At the PBE0-D3(BJ)/SMD//B3LYP-D4 with no outer waters level, the aqueous conversion of [ReO3(H2PO4)(H2O)2] (distorted octahedral, singlet, ligand bound by 1 phosphoryl O, protonated at phosphoryl O ×2) to [ReO3(H3PO4)(OH)] (trigonal bipyramidal, singlet, ligand bound by 1 phosphoryl O, protonated at phosphoryl O ×3) (balanced by liquid water; ligand, in any protonation state: phosphate) (remark: not checked against measurements) shows a standard Gibbs energy change at 25 °C of -7.2 kJ/mol.

At the ωB97M-V/SMD//B3LYP-D4 with 12 explicit outer waters and a learned potential's vibrations level, the aqueous conversion of [Hf(C6H8N3O2)(OH)3(H2O)] (capped octahedral, singlet, ligand bound by 1 amine N, 1 carboxyl O and 1 ring N, protonated at ring N) to [Hf(C6H8N3O2)(OH)3] (octahedral, singlet, ligand bound by 1 amine N, 1 carboxyl O and 1 ring N, protonated at ring N) (balanced by liquid water; ligand, in any protonation state: L-histidinate) (remark: not checked against measurements; unsure by about 10 kJ/mol) shows a standard Gibbs energy change at 25 °C of 13.0 kJ/mol.

According to ωB97M-V/SMD//B3LYP-D4 with no outer waters, the aqueous conversion of [Ce(H2PO4)3(H2O)6] (tricapped trigonal prismatic, doublet, ligand bound by 3 phosphoryl O, protonated at phosphoryl O ×6) to [Ce(H2PO4)3(H2O)5] (square antiprismatic, doublet, ligand bound by 3 phosphoryl O, protonated at phosphoryl O ×6) (balanced by liquid water; ligand, in any protonation state: phosphate) (remark: not checked against measurements) has a standard Gibbs energy change at 25 °C of 11.9 kJ/mol.

At the LC-ωPBE-D3(BJ)/SMD//B3LYP-D4 with no outer waters level, the aqueous conversion of [Ce(C3H6NO2)(H2O)6]²⁺ (distorted dodecahedral, doublet, ligand bound by 2 carboxyl O) to [Ce(C3H6NO2)(H2O)6]²⁺ (capped trigonal prismatic, doublet, ligand bound by 1 carboxyl O) (ligand, in any protonation state: β-alaninate) (remark: not checked against measurements) shows a standard Gibbs energy change at 25 °C of 5.1 kJ/mol.

At the PBE0-D3(BJ)/SMD//B3LYP-D4 with no outer waters level, the aqueous conversion of [Ce(C3H6NO2)(H2O)7]²⁺ (capped square antiprismatic, doublet, ligand bound by 1 amine N and 1 carboxyl O) to [Ce(C3H6NO2)(H2O)8]²⁺ (tricapped trigonal prismatic, doublet, ligand bound by 1 carboxyl O) (balanced by liquid water; ligand, in any protonation state: L-alaninate) (remark: not checked against measurements) shows a standard Gibbs energy change at 25 °C of 18.6 kJ/mol.

At the LC-ωPBE-D3(BJ)/SMD//B3LYP-D4 with no outer waters level, the aqueous conversion of [Ce(C2H4NO2)3(H2O)3] (tricapped trigonal prismatic, doublet, ligand bound by 3 amine N and 3 carboxyl O) to [Ce(C2H4NO2)3(H2O)] (capped trigonal prismatic, doublet, ligand bound by 3 amine N and 3 carboxyl O) (balanced by liquid water; ligand, in any protonation state: glycinate) (remark: not checked against measurements) shows a standard Gibbs energy change at 25 °C of -4.6 kJ/mol.

At the r2SCAN-D4/SMD//B3LYP-D4 with no outer waters level, the aqueous conversion of [WO2(C4H4O5)(OH)]⁻ (distorted octahedral, singlet, ligand bound by 1 alcohol O and 2 carboxyl O, protonated at carboxyl O) to [WO2(C4H4O5)(OH)]⁻ (trigonal bipyramidal, singlet, ligand bound by 1 alcohol O and 1 carboxyl O, protonated at carboxyl O) (ligand, in any protonation state: L-malate) (remark: not checked against measurements) shows a standard Gibbs energy change at 25 °C of 11.3 kJ/mol.

According to r2SCAN-D4/SMD//B3LYP-D4 with no outer waters, the aqueous conversion of [Ti(C7H4O3)(OH)4]²⁻ (octahedral, singlet, ligand bound by 1 carboxyl O and 1 phenolic O) to [TiO(C7H4O3)(OH)2]²⁻ (square pyramidal, singlet, ligand bound by 1 carboxyl O and 1 phenolic O) (balanced by liquid water; ligand, in any protonation state: salicylate) (remark: not checked against measurements) has a standard Gibbs energy change at 25 °C of -12.3 kJ/mol.

At the PBE0-D3(BJ)/SMD//B3LYP-D4 with no outer waters level, the aqueous conversion of [Sn(H3SiO4)(OH)(H2O)2] (seesaw, singlet, ligand bound by 1 O, protonated at O ×3) to [Sn(H3SiO4)(OH)(H2O)] (trigonal pyramidal, singlet, ligand bound by 1 O, protonated at O ×3) (balanced by liquid water; ligand, in any protonation state: silicate) (remark: not checked against measurements) shows a standard Gibbs energy change at 25 °C of -8.1 kJ/mol.

According to ωB97M-V/SMD//B3LYP-D4 with no outer waters, the aqueous conversion of [Ti(C2O4)2(OH)(H2O)]⁻ (distorted octahedral, singlet, ligand bound by 4 carboxyl O) to [Ti(C2HO4)(C2O4)(OH)2]⁻ (octahedral, singlet, ligand bound by 4 carboxyl O, protonated at carboxyl O) (balanced by liquid water; ligand, in any protonation state: oxalate) (remark: not checked against measurements) has a standard Gibbs energy change at 25 °C of 12.4 kJ/mol.

At the r2SCAN-D4/SMD//B3LYP-D4 with no outer waters level, the aqueous conversion of [Ge(H3SiO4)(H2O)3]⁺ (seesaw, singlet, ligand bound by 1 O, protonated at O ×3) to [Ge(H3SiO4)(H2O)2]⁺ (trigonal pyramidal, singlet, ligand bound by 1 O, protonated at O ×3) (balanced by liquid water; ligand, in any protonation state: silicate) (remark: not checked against measurements) shows a standard Gibbs energy change at 25 °C of -3.2 kJ/mol.

According to LC-ωPBE-D3(BJ)/SMD//B3LYP-D4 with no outer waters, the aqueous conversion of [Pb(C4H5O6)(H2O)4]⁺ (roughly square pyramidal, singlet, ligand bound by 1 carboxyl O, protonated at alcohol O ×2 and carboxyl O) to [Pb(C4H5O6)(H2O)2]⁺ (pyramidal, with the ion at the apex, singlet, ligand bound by 1 alcohol OH and 1 carboxyl O, protonated at alcohol O, carboxyl O and coordinated alcohol O) (balanced by liquid water; ligand, in any protonation state: L-tartrate) (remark: not checked against measurements) has a standard Gibbs energy change at 25 °C of -9.8 kJ/mol.

According to ωB97M-V/SMD//B3LYP-D4 with 12 explicit outer waters and a learned potential's vibrations, the aqueous conversion of [MoO2(C7H4O3)(OH)(H2O)]⁻ (octahedral, singlet, ligand bound by 1 carboxyl O and 1 phenolic O) to [MoO3(C7H5O3)(H2O)]⁻ (trigonal bipyramidal, singlet, ligand bound by 1 carboxyl O, protonated at phenolic O) (balanced by liquid water; ligand, in any protonation state: salicylate) (remark: not checked against measurements; unsure by about 10 kJ/mol) has a standard Gibbs energy change at 25 °C of 1.0 kJ/mol.

According to PBE0-D3(BJ)/SMD//B3LYP-D4 with no outer waters, the aqueous conversion of [Cd(C6H5O7)(OH)(H2O)]²⁻ (roughly trigonal bipyramidal, singlet, ligand bound by 1 alcohol OH and 2 carboxyl O, protonated at coordinated alcohol O) to [Cd(C6H5O7)(OH)(H2O)2]²⁻ (trigonal bipyramidal, singlet, ligand bound by 1 alcohol OH and 1 carboxyl O, protonated at coordinated alcohol O) (balanced by liquid water; ligand, in any protonation state: citrate) (remark: not checked against measurements) has a standard Gibbs energy change at 25 °C of 17.5 kJ/mol.

At the ωB97M-V/SMD//B3LYP-D4 with 12 explicit outer waters and a learned potential's vibrations level, the aqueous conversion of [Mg(C4H3O6)(H2O)4]⁻ (octahedral, singlet, ligand bound by 1 alcohol O and 1 alcohol OH, protonated at coordinated alcohol O) to [Mg(C4H4O6)(OH)(H2O)2]⁻ (octahedral, singlet, ligand bound by 1 alcohol OH and 2 carboxyl O, protonated at alcohol O and coordinated alcohol O) (balanced by liquid water; ligand, in any protonation state: L-tartrate) (remark: not checked against measurements; unsure by about 10 kJ/mol) shows a standard Gibbs energy change at 25 °C of 18.0 kJ/mol.

At the PBE0-D3(BJ)/SMD//B3LYP-D4 with no outer waters level, the aqueous conversion of [LaCl2(OH)(H2O)4] (distorted pentagonal bipyramidal, singlet) to [LaCl2(OH)(H2O)6] (tricapped trigonal prismatic, singlet) (balanced with H2O(l)) (remark: not checked against measurements) shows a standard Gibbs energy change at 25 °C of 14.8 kJ/mol.

At the ωB97M-V/SMD//B3LYP-D4 with no outer waters level, the aqueous conversion of [MoO2(C6H4O2)2]²⁻ (distorted octahedral, singlet, ligand bound by 4 phenolic O) to [MoO2(C6H4O2)(C6H5O2)(OH)]²⁻ (octahedral, singlet, ligand bound by 3 phenolic O, protonated at phenolic O) (balanced by liquid water; ligand, in any protonation state: catecholate) (remark: not checked against measurements) shows a standard Gibbs energy change at 25 °C of 31.5 kJ/mol.

At the ωB97M-V/SMD//B3LYP-D4 with no outer waters level, the aqueous conversion of [Zr(C2O4)2(OH)(H2O)3]⁻ (dodecahedral, singlet, ligand bound by 4 carboxyl O) to [Zr(C2O4)2(OH)(H2O)2]⁻ (pentagonal bipyramidal, singlet, ligand bound by 4 carboxyl O) (balanced by liquid water; ligand, in any protonation state: oxalate) (remark: not checked against measurements) shows a standard Gibbs energy change at 25 °C of -13.2 kJ/mol.

According to ωB97M-V/SMD//B3LYP-D4 with no outer waters, the aqueous conversion of [Y(C3H2O4)2(H2O)5]⁻ (square antiprismatic, singlet, ligand bound by 3 carboxyl O) to [Y(C3H2O4)2(H2O)4]⁻ (dodecahedral, singlet, ligand bound by 4 carboxyl O) (balanced by liquid water; ligand, in any protonation state: malonate) (remark: not checked against measurements) has a standard Gibbs energy change at 25 °C of -4.2 kJ/mol.

At the LC-ωPBE-D3(BJ)/SMD//B3LYP-D4 with no outer waters level, the aqueous conversion of [Sn(C2H3O2)2(OH)2(H2O)2] (octahedral, singlet, ligand bound by 2 carboxyl O) to [Sn(C2H3O2)2(OH)2(H2O)] (octahedral, singlet, ligand bound by 3 carboxyl O) (balanced by liquid water; ligand, in any protonation state: acetate) (remark: not checked against measurements) shows a standard Gibbs energy change at 25 °C of -4.6 kJ/mol.

According to PBE0-D3(BJ)/SMD//B3LYP-D4 with no outer waters, the aqueous conversion of [Sr(C4H4O6)(H2O)6] (dodecahedral, singlet, ligand bound by 2 carboxyl O, protonated at alcohol O ×2) to [Sr(C4H4O6)(H2O)7] (capped square antiprismatic, singlet, ligand bound by 2 carboxyl O, protonated at alcohol O ×2) (balanced by liquid water; ligand, in any protonation state: L-tartrate) (remark: not checked against measurements) has a standard Gibbs energy change at 25 °C of 13.4 kJ/mol.

At the PBE0-D3(BJ)/SMD//B3LYP-D4 with no outer waters level, the aqueous conversion of [Ce(NO2)(H2O)7]²⁺ (distorted capped square antiprismatic, doublet, ligand bound by 2 O) to [Ce(NO2)(H2O)8]²⁺ (capped square antiprismatic, doublet, ligand bound by 1 O) (balanced by liquid water; ligand, in any protonation state: nitrite) (remark: not checked against measurements) shows a standard Gibbs energy change at 25 °C of 14.5 kJ/mol.

According to r2SCAN-D4/SMD//B3LYP-D4 with no outer waters, the aqueous conversion of [Fe(C7H4O3)(H2O)4]⁺ (octahedral, sextet, ligand bound by 1 carboxyl O and 1 phenolic O) to [Fe(C7H5O3)(OH)(H2O)3]⁺ (octahedral, sextet, ligand bound by 1 carboxyl O and 1 phenolic O, protonated at carboxyl O) (balanced by liquid water; ligand, in any protonation state: salicylate) (remark: not checked against measurements) has a standard Gibbs energy change at 25 °C of 21.6 kJ/mol.

At the ωB97M-V/SMD//B3LYP-D4 with no outer waters level, the aqueous conversion of [Ti(C4H5O6)(OH)2(H2O)2]⁺ (distorted octahedral, singlet, ligand bound by 1 alcohol O and 1 alcohol OH, protonated at carboxyl O ×2 and coordinated alcohol O) to [Ti(C4H5O6)(OH)2(H2O)3]⁺ (octahedral, singlet, ligand bound by 1 carboxyl O, protonated at alcohol O ×2 and carboxyl O) (balanced by liquid water; ligand, in any protonation state: L-tartrate) (remark: not checked against measurements) shows a standard Gibbs energy change at 25 °C of 11.9 kJ/mol.

At the ωB97M-V/SMD//B3LYP-D4 with no outer waters level, the aqueous conversion of [YBr(H2O)7]²⁺ (square antiprismatic, singlet) to [YBr(H2O)6]²⁺ (capped octahedral, singlet) (balanced with H2O(l)) (remark: not checked against measurements) shows a standard Gibbs energy change at 25 °C of 12.2 kJ/mol.

According to ωB97M-V/SMD//B3LYP-D4 with no outer waters, the aqueous conversion of [Te(H3SiO4)(OH)3] (seesaw, singlet, ligand bound by 1 O, protonated at O ×3) to [TeO(H3SiO4)(OH)] (trigonal pyramidal, singlet, ligand bound by 1 O, protonated at O ×3) (balanced by liquid water; ligand, in any protonation state: silicate) (remark: not checked against measurements) has a standard Gibbs energy change at 25 °C of 4.2 kJ/mol.

According to LC-ωPBE-D3(BJ)/SMD//B3LYP-D4 with no outer waters, the aqueous conversion of [Ti(C4H4O6)(H2O)4]⁺ (octahedral, doublet, ligand bound by 1 alcohol O and 1 carboxyl O, protonated at alcohol O and carboxyl O) to [Ti(C4H5O6)(OH)(H2O)4]⁺ (octahedral, doublet, ligand bound by 1 carboxyl O, protonated at alcohol O ×2 and carboxyl O) (balanced by liquid water; ligand, in any protonation state: L-tartrate) (remark: not checked against measurements) has a standard Gibbs energy change at 25 °C of 27.7 kJ/mol.

According to ωB97M-V/SMD//B3LYP-D4 with no outer waters, the aqueous conversion of [Sn(C2H9N2)(OH)(H2O)3]²⁺ (roughly square pyramidal, singlet, ligand bound by 1 amine N, protonated at amine N) to [Sn(C2H9N2)(OH)(H2O)2]²⁺ (seesaw, singlet, ligand bound by 1 amine N, protonated at amine N) (balanced by liquid water; ligand, in any protonation state: ethylenediamine) (remark: not checked against measurements) has a standard Gibbs energy change at 25 °C of -8.1 kJ/mol.

According to r2SCAN-D4/SMD//B3LYP-D4 with no outer waters, the aqueous conversion of [La(C6H5O2)(H2O)8]²⁺ (tricapped trigonal prismatic, singlet, ligand bound by 1 phenolic O, protonated at phenolic O) to [La(C6H5O2)(H2O)7]²⁺ (square antiprismatic, singlet, ligand bound by 1 phenolic O, protonated at phenolic O) (balanced by liquid water; ligand, in any protonation state: catecholate) (remark: not checked against measurements) has a standard Gibbs energy change at 25 °C of -3.5 kJ/mol.

At the ωB97M-V/SMD//B3LYP-D4 with 12 explicit outer waters and a learned potential's vibrations level, the aqueous conversion of [TiO(H3SiO4)2(OH)2]²⁻ (square pyramidal, singlet, ligand bound by 2 O, protonated at O ×6) to [Ti(H3SiO4)2(OH)4]²⁻ (octahedral, singlet, ligand bound by 2 O, protonated at O ×6) (balanced by liquid water; ligand, in any protonation state: silicate) (remark: not checked against measurements; unsure by about 10 kJ/mol) shows a standard Gibbs energy change at 25 °C of 9.0 kJ/mol.

According to r2SCAN-D4/SMD//B3LYP-D4 with no outer waters, the aqueous conversion of [Ba(C10H12N2O8)(H2O)2]²⁻ (roughly dodecahedral, singlet, ligand bound by 2 amine N and 4 carboxyl O) to [Ba(C10H12N2O8)]²⁻ (pentagonal pyramidal, singlet, ligand bound by 2 amine N and 4 carboxyl O) (balanced by liquid water; ligand, in any protonation state: ethylenediaminetetraacetate) (remark: not checked against measurements) has a standard Gibbs energy change at 25 °C of 3.4 kJ/mol.

According to PBE0-D3(BJ)/SMD//B3LYP-D4 with no outer waters, the aqueous conversion of [Ce(C2H6O7P2)(H2O)6]⁺ (capped square antiprismatic, doublet, ligand bound by 1 alcohol OH and 2 phosphoryl O, protonated at coordinated alcohol O and phosphoryl O ×2) to [Ce(C2H6O7P2)(H2O)5]⁺ (capped trigonal prismatic, doublet, ligand bound by 2 phosphoryl O, protonated at alcohol O and phosphoryl O ×2) (balanced by liquid water; ligand, in any protonation state: 1-hydroxyethane-1,1-diphosphonate) (remark: not checked against measurements) has a standard Gibbs energy change at 25 °C of -7.4 kJ/mol.